Computed values

According to DFT (r2SCAN), a Zn atom (with a share of the trapped electrons; neighbours O at 1.96, 1.98 and 2.23 Å; nearest metal Zn at 2.42 Å; 2.22 Å from the defect) at interstitial H (charge -1; as a hydroxyl; nearest metals Zn at 2.2 Å, Zn at 2.3 Å, Zn at 2.3 Å, Zn at 2.4 Å and Zn at 2.5 Å) in Ga-Zn-O in the amorphous phase (Ga:Zn at. ratio 1:5) (remark: a learned potential made the glass; it may ionize in a larger cell; metals trap two of the electrons, and in HSE06 such forms are almost never as stable as charge +1) has a sphere-projected s population difference for the same atom (defective minus defect-free) of 0.13.
According to DFT (r2SCAN), an In atom (with a share of the trapped electrons; neighbours O at 2.14, 2.16, 2.27 and 2.35 Å; nearest metal Zn at 2.67 Å; 1.74 Å from the defect) at an O vacancy (charge 0; the missing O was bonded to 2 In and 1 Zn; nearest metals Zn at 1.6 Å, In at 1.7 Å, In at 1.8 Å, In at 3.3 Å and Zn at 3.6 Å) in amorphous In-Zn oxide (In:Zn = 1:2) (remark: a learned potential made the glass) has a sphere-projected s population difference for the same atom (defective minus defect-free) of 0.09.
At the DFT (r2SCAN) level, a Ga atom (with a share of the trapped electrons; neighbours O at 1.89, 1.89 and 1.94 Å; nearest metal Ga at 2.49 Å; 4.55 Å from the defect) at an O vacancy holding one H (charge -1; as H on metal; the missing O was bonded to 3 Ga; nearest metals Ga at 1.6 Å, Ga at 1.8 Å, Ga at 2.5 Å, Ga at 3.4 Å and Ga at 3.6 Å) in In-Ga-O in the amorphous phase (In:Ga at. ratio 1:5) (remark: a learned potential made the glass; metals trap two of the electrons, and in HSE06 such forms are almost never as stable as charge +1) shows a sphere-projected s population difference for the same atom (defective minus defect-free) of 0.09.
According to DFT (r2SCAN), an In atom (with a share of the trapped electrons; neighbours O at 2.17, 2.28, 2.36, 2.36 and 2.37 Å; nearest metal In at 2.85 Å; 2.47 Å from the defect) at interstitial H (charge -1; as a hydroxyl; nearest metals Zn at 2.3 Å, In at 2.5 Å, Zn at 2.5 Å, In at 2.7 Å and In at 3.0 Å) in amorphous 3:1:1 indium-gallium-zinc oxide (remark: a learned potential made the glass; metals trap two of the electrons, and in HSE06 such forms are almost never as stable as charge +1) has a sphere-projected s population difference for the same atom (defective minus defect-free) of 0.08.
At the DFT (r2SCAN) level, an In atom (with a share of the trapped electrons; neighbours O at 2.09, 2.10, 2.21, 2.32 and 2.49 Å; nearest metal In at 2.89 Å; 4.07 Å from the defect) at interstitial H (charge -1; as a hydroxyl; nearest metals Zn at 2.6 Å, In at 2.7 Å, In at 3.0 Å, In at 3.1 Å and In at 3.1 Å) in amorphous 2:1:1 indium-gallium-zinc oxide (remark: a learned potential made the glass; metals trap two of the electrons, and in HSE06 such forms are almost never as stable as charge +1; includes a lasting rearrangement of the glass) shows a sphere-projected s population difference for the same atom (defective minus defect-free) of 0.08.
At the DFT (r2SCAN) level, a Zn atom (with a share of the trapped electrons; neighbours O at 2.00, 2.01 and 2.13 Å; nearest metal Ga at 2.45 Å; 1.63 Å from the defect) at an O vacancy (charge 0; the missing O was bonded to 2 In, 1 Ga and 1 Zn; nearest metals Zn at 1.6 Å, Ga at 1.7 Å, In at 2.4 Å, In at 2.6 Å and In at 3.5 Å) in amorphous 2:3:1 indium-gallium-zinc oxide (remark: a learned potential made the glass) shows a sphere-projected s population difference for the same atom (defective minus defect-free) of 0.09.
At the DFT (r2SCAN) level, an In atom (with a share of the trapped electrons; neighbours O at 2.11, 2.15, 2.15, 2.26 and 2.47 Å; nearest metal Ga at 3.06 Å; 2.13 Å from the defect) at an O vacancy (charge 0; the missing O was bonded to 3 In and 1 Ga; nearest metals Ga at 1.6 Å, In at 2.1 Å, In at 2.3 Å, In at 2.6 Å and In at 3.2 Å) in In-Ga-O in the amorphous phase (In:Ga at. ratio 1:1) (remark: a learned potential made the glass) shows a sphere-projected s population difference for the same atom (defective minus defect-free) of 0.05.
At the DFT (r2SCAN) level, a Zn atom (with a share of the trapped electrons; neighbours O at 1.99, 2.01 and 2.11 Å; nearest metal Zn at 2.53 Å; 1.3 Å from the defect) at an O vacancy (charge 0; the missing O was bonded to 1 Ga and 2 Zn; nearest metals Zn at 1.3 Å, Ga at 1.6 Å, Zn at 1.7 Å, Zn at 3.4 Å and Ga at 3.5 Å) in Ga-Zn-O in the amorphous phase (Ga:Zn at. ratio 1:2) (remark: a learned potential made the glass) shows a sphere-projected s population difference for the same atom (defective minus defect-free) of 0.07.
At the DFT (r2SCAN) level, a Zn atom (with a share of the trapped electrons; neighbours O at 1.97, 2.09 and 2.12 Å; nearest metal In at 2.55 Å; 4.7 Å from the defect) at interstitial H (charge -1; as a hydroxyl; nearest metals In at 2.6 Å, Zn at 2.7 Å, In at 2.7 Å, Zn at 2.9 Å and Zn at 2.9 Å) in In-Zn-O in the amorphous phase (In:Zn at. ratio 1:3) (remark: a learned potential made the glass; it may ionize in a larger cell; metals trap two of the electrons, and in HSE06 such forms are almost never as stable as charge +1; includes a lasting rearrangement of the glass) shows a sphere-projected s population difference for the same atom (defective minus defect-free) of 0.08.
At the DFT (r2SCAN) level, a Ga atom (with a share of the trapped electrons; neighbours O at 1.87, 1.89 and 1.90 Å; nearest metal Ga at 2.54 Å; 1.51 Å from the defect) at an O vacancy (charge 0; the missing O was bonded to 3 Ga; nearest metals Ga at 1.5 Å, Ga at 1.9 Å, Ga at 2.1 Å, Zn at 3.2 Å and Zn at 3.6 Å) in Ga-Zn-O in the amorphous phase (Ga:Zn at. ratio 1:1) (remark: a learned potential made the glass; includes a lasting rearrangement of the glass) shows a sphere-projected s population difference for the same atom (defective minus defect-free) of 0.07.
At the DFT (r2SCAN) level, an In atom (with a share of the trapped electrons; neighbours O at 2.13, 2.29, 2.34, 2.56 and 2.57 Å; nearest metal Zn at 2.61 Å; 2.85 Å from the defect) at interstitial H (charge -1; as a hydroxyl; nearest metals Zn at 2.5 Å, Zn at 2.6 Å, Zn at 2.6 Å, Ga at 2.7 Å and In at 2.7 Å) in amorphous 2:1:3 indium-gallium-zinc oxide (remark: a learned potential made the glass; it may ionize in a larger cell; metals trap two of the electrons, and in HSE06 such forms are almost never as stable as charge +1) shows a sphere-projected s population difference for the same atom (defective minus defect-free) of 0.20.
According to DFT (r2SCAN), a Ga atom (with a share of the trapped electrons; neighbours O at 1.90, 1.91 and 1.98 Å; nearest metal Ga at 2.70 Å; 3.89 Å from the defect) at interstitial H (charge -1; as a hydroxyl; nearest metals In at 2.6 Å, In at 2.6 Å, In at 2.7 Å, In at 2.7 Å and In at 3.1 Å) in In-Ga-O in the amorphous phase (In:Ga at. ratio 3:1) (remark: a learned potential made the glass; metals trap two of the electrons, and in HSE06 such forms are almost never as stable as charge +1; includes a lasting rearrangement of the glass) has a sphere-projected s population difference for the same atom (defective minus defect-free) of 0.12.
According to DFT (r2SCAN), a Ga atom (with a share of the trapped electrons; neighbours O at 1.92, 1.93 and 2.00 Å; H at 1.96 Å; nearest metal Ga at 2.49 Å; 1.47 Å from the defect) at an O vacancy holding one H (charge -1; as H on metal; the missing O was bonded to 2 Ga and 1 Zn; nearest metals Ga at 1.5 Å, Ga at 1.5 Å, Zn at 2.0 Å, Zn at 3.8 Å and In at 3.8 Å) in amorphous-phase InGaZnO4 (remark: a learned potential made the glass; metals trap two of the electrons, and in HSE06 such forms are almost never as stable as charge +1) has a sphere-projected s population difference for the same atom (defective minus defect-free) of 0.05.
According to DFT (r2SCAN), an In atom (with a share of the trapped electrons; neighbours O at 2.09, 2.13 and 2.16 Å; nearest metal In at 2.85 Å; 2.69 Å from the defect) at interstitial H (charge -1; as a hydroxyl; nearest metals Ga at 2.4 Å, In at 2.7 Å, In at 2.7 Å, In at 2.9 Å and In at 3.1 Å) in amorphous In-Ga-Zn oxide (In:Ga:Zn = 4:1:1) (remark: a learned potential made the glass; metals trap two of the electrons, and in HSE06 such forms are almost never as stable as charge +1; includes a lasting rearrangement of the glass) has a sphere-projected s population difference for the same atom (defective minus defect-free) of 0.18.
According to DFT (r2SCAN), a Zn atom (with a share of the trapped electrons; neighbours O at 1.95, 2.01 and 2.07 Å; nearest metal Ga at 2.41 Å; 1.89 Å from the defect) at an O vacancy holding one H (charge -1; as H on metal; the missing O was bonded to 1 In, 1 Ga and 1 Zn; nearest metals Ga at 1.8 Å, Zn at 1.9 Å, Zn at 2.5 Å, In at 2.7 Å and Ga at 3.6 Å) in amorphous In-Ga-Zn oxide (In:Ga:Zn = 2:1:2) (remark: a learned potential made the glass; it may ionize in a larger cell; metals trap two of the electrons, and in HSE06 such forms are almost never as stable as charge +1) has a sphere-projected s population difference for the same atom (defective minus defect-free) of 0.08.